Calculated properties

[r2SCAN meta-GGA] hexagonal Li32Ta31NbO64 (lithium tantalum niobium oxide) (space group P-6m2, No. 187): total magnetic moment per atom = 0.00 μB per atom
[PBE0] BaMgPF (space group P4/nmm): volume = 22.1 Å³ per atom